When Lu2AsBi (space group R-3m) (+2.4% biaxial strain in the (0001) plane, other dimensions held) is calculated with GGA-PBEsol, the DOS within ~0.2 eV of EF is 0.179 states/eV per atom, the average electron speed at the Fermi level is 6.834 10⁵ m/s, the E(ε) − E(0) is 14.01 meV per atom and the mean in-plane stress σ∥ (positive = tensile) is 3.539 GPa. We ran DFT-LDA on Ti2Se (space group P63/mmc) (-3.6% biaxial strain in the (0001) plane) and found that its lowest optical-branch frequency at the BZ center (negative for an imaginary mode) is 96.08 cm^-1.